Q: What does MACE-MPA-0 (machine-learned potential) give for CsMg$_{3}$CdAs$_{3}$ in Pmm2?
A: The lowest optical phonon at the zone centre (negative if imaginary) is 29.53 cm⁻¹.

Q: What does DFT (r2SCAN) give for TaCd in Cmme?
A: The volume is 19.2 Å³/atom.